DFT results

We ran LAK on r2SCAN geometries on a Ga atom (bonded to 4 O; 3.10 Å from the defect) at an O vacancy holding two H (charge 0; as two H on metals; the missing O was bonded to 2 Ga and 1 Zn; nearest metals Ga at 1.9 Å, Zn at 2.1 Å, Ga at 2.5 Å, Ga at 3.1 Å and Zn at 3.4 Å) in amorphous InGaZnO4 (remark: such values missed their lab check; a learned potential made the glass; the sign means little, as η is near 1) and found that its quadrupole coupling C_Q of ⁷¹Ga is -17.0 MHz.